{"compound": "Al2Te3 (dialuminum tritelluride)", "space_group": "I41md, tetragonal", "system": "+2.4% uniaxial strain along [110]", "experiment": "unstrained Al2Te3 (wurtzite, P63mc): optical gap 2.2 eV (300 K)", "method": "LDA", "computed min. direct gap [eV]": 1.770}
{"compound": "Ag2Cs3I", "space_group": "P4/mmm, tetragonal", "method": "PBEsol+D3", "computed min. direct gap [eV]": 1.153}
{"compound": "Ga2TlAg3Se6", "space_group": "I-4, tetragonal", "method": "HSE06", "computed min. direct gap [eV]": 0.828}
{"compound": "hcp argon", "experiment": "Ar (fcc, Fm-3m): band gap 14.2 eV", "method": "HSEsol", "computed min. direct gap [eV]": 10.17}
{"compound": "Ba2SrZr2SnO9", "space_group": "P-3m1", "method": "mTASK", "computed min. direct gap [eV]": 5.659}
{"compound": "AlS2", "space_group": "P-1", "method": "DSH", "computed min. direct gap [eV]": 3.352}
{"compound": "CClN", "space_group": "I4mm, tetragonal", "method": "r2SCAN", "computed min. direct gap [eV]": 6.161}
{"compound": "Hg3Mg3Se2Te4", "space_group": "P3m1, trigonal", "method": "HSE06", "computed min. direct gap [eV]": 0.755}